Simulation summary

Co<sub>2</sub>Ni<sub>3</sub>Si<sub>10</sub> in Immm, -1.5% uniaxial strain along [100] by DFT (r2SCAN) => cell parameter a 3.714 Å, lattice constant b 5.389 Å, unit-cell parameter c 18.86 Å, D<sub>calc</sub> 5.057 g/cm³, ⟨d<sub>NN</sub>⟩ 2.293 Å, shortest Co nearest-neighbour distance 2.284 Å
HfSnO4 in P2/c, -3.6% biaxial strain in the (010) plane by DFT (PBE) => cell parameter a 5.478 Å, lattice constant b 5.924 Å, unit-cell parameter c 5.807 Å, D<sub>calc</sub> 7.248 g/cm³, ⟨d<sub>NN</sub>⟩ 2.058 Å, shortest Hf nearest-neighbour distance 2.047 Å
zinc-blende GaAs by DFT (PBEsol) => cell parameter a 5.661 Å, D<sub>calc</sub> 5.296 g/cm³, ⟨d<sub>NN</sub>⟩ 2.451 Å, shortest Ga nearest-neighbour distance 2.451 Å, d<sub>max</sub> from Ga to its first coordination shell 2.451 Å; vs experiment: a = 5.653 Å (300 K), density 5.3 g/cm³ (zincblende, 300 K)
Th2CeO6 in Immm, -0.8% uniaxial strain along [001] by DFT (r2SCAN) => cell parameter a 3.942 Å, lattice constant b 5.555 Å, unit-cell parameter c 11.68 Å, D<sub>calc</sub> 9.093 g/cm³, ⟨d<sub>NN</sub>⟩ 2.379 Å, shortest Ce nearest-neighbour distance 2.365 Å
ordered Zr<sub>0.25</sub>Ti<sub>0.75</sub>Si in Pm by DFT (r2SCAN) => cell parameter a 5.085 Å, lattice constant b 3.675 Å, unit-cell parameter c 6.653 Å, D<sub>calc</sub> 4.637 g/cm³, ⟨d<sub>NN</sub>⟩ 2.507 Å, lattice parameter β (conventional cell) 90.64 deg
Mg<sub>6</sub>As<sub>3</sub>Bi in R-3m, -0.75% biaxial strain in the (0001) plane by DFT (PBEsol) => cell parameter a 9.083 Å, unit-cell parameter c 10.39 Å, D<sub>calc</sub> 3.890 g/cm³, ⟨d<sub>NN</sub>⟩ 2.672 Å, shortest Bi nearest-neighbour distance 2.891 Å, d<sub>max</sub> from Bi to its first coordination shell 2.891 Å
ordered RuGe<sub>0.25</sub>Si<sub>0.75</sub> in R3 by DFT (PBE) => cell parameter a 6.724 Å, unit-cell parameter c 8.348 Å, D<sub>calc</sub> 8.552 g/cm³, ⟨d<sub>NN</sub>⟩ 2.411 Å, shortest Ge nearest-neighbour distance 2.441 Å, d<sub>max</sub> from Ge to its first coordination shell 2.979 Å
PrOCl in P4/nmm by DFT (LDA) => cell parameter a 3.917 Å, unit-cell parameter c 6.682 Å, D<sub>calc</sub> 6.231 g/cm³, ⟨d<sub>NN</sub>⟩ 2.535 Å, shortest O nearest-neighbour distance 2.292 Å, d<sub>max</sub> from O to its first coordination shell 2.292 Å; vs experiment: a = 4.051, c = 6.81 Å (PbFCl type)